First-principles data

Formula  Symmetry  Method  Remark  net magnetization [μB/atom]
In$_{10}$Ge$_{2}$O$_{19}$  No. 36  HSE06 hybrid DFT  -  0.00
Ba$_{3}$Ag$_{4}$As$_{4}$  No. 71  r2SCAN meta-GGA  -  0.00
Y$_{5}$Ir$_{3}$  No. 130  r2SCAN meta-GGA  -  0.00
HfSi  Fm-3m  r2SCAN meta-GGA  -  0.00
Ag$_{8}$BiCd$_{16}$Ga$_{7}$S$_{32}$  No. 8  r²SCANh  -  0.00
β-InSe  -  r²SCAN+rVV10  -  0.00
Mn$_{3}$Sn$_{2}$  No. 62  r2SCAN meta-GGA  the magnetic order is undecided  2.12
CsTl$_{2}$BS$_{3}$  No. 11  r²SCAN+rVV10  -  0.00